{"compound": "Bi7SbS12", "space_group": "Pm", "method": "r2SCAN+D3(BJ)", "direction-averaged hole mass mh (harmonic mean) [m0]": 2.748}
{"compound": "orthorhombic iron cobalt boride (FeCo3B4)", "space_group": "Pmm2", "method": "DFT-LDA", "E_form [eV atom⁻¹]": -0.49}
{"compound": "trigonal Ni-Ti compound NiTi", "space_group": "P31m", "system": "pressure: 2 GPa", "method": "r2SCAN meta-GGA", "calculated Eg [eV]": 0.00, "expt.": "NiTi (austenite, Pm-3m) at ambient pressure: band gap = 0 eV (metallic, no gap)"}
{"compound": "monoclinic Hg2PbSeTe2", "space_group": "Cm", "method": "OFR2", "electron band mass [m0]": 0.18}
{"compound": "tetragonal SnAl4Sb2Se", "space_group": "I-42m", "method": "MACE-MPA-0 (machine-learned potential)", "remark": "without LO-TO splitting", "highest phonon wavenumber at q = 0 (without LO–TO splitting) [cm^-1]": 290}
{"compound": "rhombohedral Ga2B2P3Sb", "space_group": "R3m", "system": "(0001) in-plane biaxial strain of +1.5%", "method": "DFT (PBEsol)", "electron band mass [m0]": 0.22}
{"compound": "ScBi2Te4", "space_group": "R-3m", "method": "r2SCAN+rVV10", "E_form [eV atom⁻¹]": -0.54}
{"compound": "cubic Ni-Mg compound NiMg3", "space_group": "Pm-3m", "method": "DFT (PBEsol)", "bulk elastic modulus [GPa]": 61}
{"compound": "rhombohedral ordered Mg0.25Cd0.25Zn0.5S", "space_group": "R3m", "system": "(0001) in-plane biaxial strain of -1.5%", "method": "DFT-LDA", "direction-averaged hole mass mh (harmonic mean) [m0]": 0.510}
{"compound": "AlSiTaO6", "space_group": "P42nm", "method": "DD-r2SCANH", "calculated smallest direct gap [eV]": 4.929}
{"compound": "tetragonal yttrium bismuth oxide (Y2BiO2)", "space_group": "I4/mmm", "method": "MACE-MPA-0 (machine-learned potential)", "elastic constant C44 [GPa]": 16.71, "Poisson's ratio (Voigt–Reuss–Hill average)": 0.325, "isotropic aggregate VP [km/s]": 3.894, "polycrystalline shear wave velocity [km/s]": 1.982, "Debye temperature from elastic constants [K]": 241.4, "expt.": "Debye temperature = 256 K (polycrystal, calorimetric, nominal x = 1.6 sample, low-temperature fit, specific heat)"}
{"compound": "orthorhombic tin germanide (SnGe11)", "space_group": "C222", "system": "(010) in-plane biaxial strain of -1%", "method": "PET-OMat-S (machine-learned potential)", "volume [A^3/atom]": 24.7}
{"compound": "CuIn2Bi", "space_group": "R3m", "method": "SevenNet-0 (machine-learned potential)", "E_form [eV atom⁻¹]": 0.06}
{"compound": "trigonal copper lithium iridium hydride (CuLi2IrH6)", "space_group": "P-3m1", "method": "DFT-LDA", "bulk elastic modulus [GPa]": 44}
{"compound": "Ti2Cr2CN3", "space_group": "Cmm2", "method": "MACE-MPA-0 (machine-learned potential)", "volume [A^3/atom]": 9.0}
{"compound": "monoclinic Bi2PbTe2Se2", "space_group": "P2/m", "system": "[100] axis strained uniaxially by +1.5%", "method": "HSE06 hybrid DFT", "calculated smallest direct gap [eV]": 0.864}
{"compound": "oxide argyrodite Li6PO5Br", "method": "DD-PBE0", "calculated Eg [eV]": 8.70}
{"compound": "monoclinic ordered Ga1.5Al0.5NAs", "space_group": "Pm", "system": "(001) in-plane biaxial strain of -1%", "method": "r2SCAN meta-GGA", "electronic DOS in a window of about ±0.2 eV centered on the Fermi energy [states/eV per atom]": 0.024, "strain-induced change in total energy [meV/atom]": 2.238, "average in-plane normal stress (+ tensile, − compressive) [GPa]": -2.178}
{"compound": "orthorhombic Ti-Nb-Rh-Cu compound TiNbRh2Cu", "space_group": "Ama2", "system": "with the lattice vectors of TiNbCo2Cu", "method": "r2SCAN meta-GGA", "average nearest-neighbor distance [Å]": 2.417, "average distance from the Rh site to the atoms in its nearest-neighbour shell [Å]": 2.582}
{"compound": "monoclinic palladium niobium sulfide (PdNb2S6)", "space_group": "C2/m", "system": "(010) in-plane biaxial strain of -1.2%", "method": "BEEF-vdW", "electronic DOS in a window of about ±0.2 eV centered on the Fermi energy [states/eV per atom]": 0.155}
{"compound": "Ta5W4Mo", "space_group": "P4/mmm", "system": "+3% uniaxial strain along [110]", "method": "r2SCAN meta-GGA", "electronic DOS in a window of about ±0.2 eV centered on the Fermi energy [states/eV per atom]": 0.656, "strain-induced change in total energy [meV/atom]": 9.127, "uniaxial tensile stress (negative in compression) [GPa]": 6.043}
{"compound": "orthorhombic silver aluminum fluoride (Ag3AlF8)", "space_group": "C222", "system": "[100] axis strained uniaxially by +1%", "method": "AM05", "electronic DOS in a window of about ±0.4 eV centered on the Fermi energy [states/eV per atom]": 0.533}
{"compound": "monoclinic Ti-Nb-Al compound Ti6NbAl5", "space_group": "P2/m", "method": "DFT-LDA", "electronic DOS in a window of about ±0.4 eV centered on the Fermi energy [states/eV per atom]": 0.861}
{"compound": "tetragonal Ru-Ir compound Ru13Ir3", "space_group": "P4/mmm", "system": "with the lattice vectors of Fe13Ir3", "method": "PBEsol+DMFT", "largest persistent d-electron local moment in the paramagnet [Bohr magnetons]": 0.271, "largest instantaneous d-shell moment m_inst [Bohr magnetons]": 1.589, "m*/m_band": 1.298}